We ran r²SCAN+rVV10 on Ra2Te3 (P-1) and found that its main component V<sub>zz</sub> of the EFG tensor at Ra is 14.1 ×10²¹ V/m² and its asymmetry parameter η of the Ra EFG tensor is 0.06.